{"formula": "BaAu2Si", "sg": "Pm", "xc": "r²SCAN", "DOS at the Fermi level (SOC included) [per eV per atom]": 0.22}
{"formula": "LaPt₄Sn₁₂", "sg": "Im3̄, cubic", "xc": "r²SCAN", "DOS at the Fermi level (SOC included) [per eV per atom]": 0.51}
{"formula": "Li₄IrCuGe₂", "sg": "P4̄m2, tetragonal", "xc": "r²SCAN", "DOS at the Fermi level (SOC included) [per eV per atom]": 0.32}
{"formula": "Ca4Ir", "sg": "I41/amd", "xc": "r²SCAN", "DOS at the Fermi level (SOC included) [per eV per atom]": 0.53, "atomization energy per atom with SOC [eV atom⁻¹]": 3.20}
{"formula": "Y₆Bi₃Sb₂Se", "sg": "C2/m, monoclinic", "xc": "r²SCAN+rVV10", "DOS at the Fermi level (SOC included) [per eV per atom]": 0.22}
{"formula": "NbPt₂Zn", "sg": "P4/mmm, tetragonal", "xc": "r²SCAN", "DOS at the Fermi level (SOC included) [per eV per atom]": 0.33, "atomization energy per atom with SOC [eV atom⁻¹]": 5.22}
{"formula": "HfZrTiNi₃PdAs₄", "sg": "Pm, monoclinic", "xc": "r²SCAN", "DOS at the Fermi level (SOC included) [per eV per atom]": 0.18}
{"formula": "ZrPdAuGa", "sg": "F4̄3m, cubic", "xc": "r²SCAN", "DOS at the Fermi level (SOC included) [per eV per atom]": 0.39}
{"formula": "IrPdZn₄", "sg": "C2/m, monoclinic", "xc": "r²SCAN", "DOS at the Fermi level (SOC included) [per eV per atom]": 0.32}
{"formula": "La₂HfCo", "sg": "Pnma, orthorhombic", "xc": "r²SCAN", "DOS at the Fermi level (SOC included) [per eV per atom]": 1.08, "atomization energy per atom with SOC [eV atom⁻¹]": 4.49}
{"formula": "Sc6Ir5Al", "sg": "Immm", "xc": "r²SCAN", "DOS at the Fermi level (SOC included) [per eV per atom]": 0.12, "atomization energy per atom with SOC [eV atom⁻¹]": 5.97}
{"formula": "Li₃PrBi₂", "sg": "P3̄m1, trigonal", "xc": "r²SCAN", "DOS at the Fermi level (SOC included) [per eV per atom]": 0.08}